Computed values

amorphous gallium zinc oxide with an atomic Ga:Zn ratio of 1:1, O atom (bonded to 1 Ga and 2 Zn; 3.62 Å from the defect) at interstitial H (charge -1; as H on metal; nearest metals Zn at 1.7 Å, Zn at 1.8 Å, Zn at 2.3 Å, Zn at 2.4 Å and Zn at 2.7 Å) by r²SCAN (remark: such values missed their lab check; a learned potential made the glass; usually not the lowest form at this charge; includes a lasting rearrangement of the glass) → quadrupole coupling C_Q of ¹⁷O 4.72 MHz, field-gradient asymmetry η 0.65